Calculated properties

We ran ωB97M-V without VV10//ωB97X-D3(BJ) on gaseous TaCl4(OSiMe3) (name: tetrachloro(trimethylsiloxo)tantalum) (remark: not checked against measurements) and found that its average static electronic dipole polarizability is 24.5 Å³.
When gaseous Al(SiCl3)Cl2 (name: dichloro(trichlorosilyl)aluminium) is calculated with ωB97M-V without VV10//ωB97X-D3(BJ) (remark: not checked against measurements), the average static electronic dipole polarizability is 17.8 Å³.